DFT results

DFT (PBEsol) run on Ru4Zn2GaGe [P4/mmm], neutral Ru-on-Ge antisite, 32-atom cell finished: DOS near EF (about ±0.4 eV) = 1.072 states/eV per atom
TASK run on RhTeBr [C2/m, #12], 2D form, 3L finished: calculated minimum direct energy gap = 1.216 eV
r2SCAN meta-GGA run on NaO2Cl [C2/c, #15] finished: calculated energy gap = 2.95 eV
HSE06 hybrid DFT run on Na2CdSnCl6 [R3, #146], neutral Cd on the Na site (Cd_Na) (site 2 of 2), periodic cell with 30 atoms finished: calculated maximum gap around the Fermi energy = 2.030 eV, calculated E_LUMO − E_HOMO = 1.130 eV, net spin magnetic moment per cell = 1 μB, largest atomic spin magnetic moment = 0.367 μB
mBEEF run on Hf2FeIn [P4/mmm, #123], (110) surface, thickness t = 6.4 Å (remark: doubtful: it includes the strain energy of another functional's geometry) finished: E_surf = 1.57 J m⁻²
PBEsol+D3(BJ) run on Ga3PAs2 [Cc, #9], (010) surface, thickness t = 5.9 Å finished: electron affinity χ = 4.89 eV
DFT (PBEsol) run on AgRa2ReO6 [Fm-3m, #225] finished: calculated energy gap = 0.85 eV
r2SCAN+SOC run on ordered Mg0.5Zn0.5Hf0.5Zr0.5 [P4mm, #99], substitutional Ta impurity at the Hf site (Ta_Hf), 1 of 8 replaced (remark: doubtful: it includes the strain energy of another functional's geometry) finished: ΔE_sub = 0.64 eV